monoclinic Cu5Fe [C2/m, no. 12] was studied in r2SCAN, where its states at the Fermi level equals 0.48 per eV per atom.
orthorhombic Au6LaPd6 [Immm, no. 71] was studied in r2SCAN, where its states at the Fermi level equals 0.44 per eV per atom.
tetragonal IrPt4Ti5 [P4/mmm, no. 123] was studied in r2SCAN, where its states at the Fermi level equals 0.64 per eV per atom.
InSe2 [Cmcm] was studied in r2SCAN, where its states at the Fermi level equals 0.16 per eV per atom.
tetragonal MgNNiRh2 [P4/mmm, no. 123] was studied in r2SCAN, where its states at the Fermi level equals 0.61 per eV per atom.
monoclinic Au2MgPd2 [C2/m, no. 12] was studied in r2SCAN, where its states at the Fermi level equals 0.31 per eV per atom.
tetragonal LaP2Ru2 [I4/mmm, no. 139] was studied in r2SCAN, where its states at the Fermi level equals 0.54 per eV per atom.
Within r2SCAN, rhombohedral AlFeMnMoV [R3m, no. 160] is found to have a states at the Fermi level of 0.27 per eV per atom.
rhombohedral AlGaPdSr [R3m, no. 160] was studied in r2SCAN, where its states at the Fermi level equals 0.52 per eV per atom.
Within r2SCAN, hexagonal IrSn2Y6 [P-62m, no. 189] is found to have a states at the Fermi level of 0.76 per eV per atom.
Within r2SCAN, orthorhombic AuGeMg2 [Pmmn, no. 59] is found to have a states at the Fermi level of 0.25 per eV per atom.
monoclinic C3Nb4Sc2Si3 [C2/c, no. 15] was studied in r2SCAN, where its states at the Fermi level equals 0.35 per eV per atom.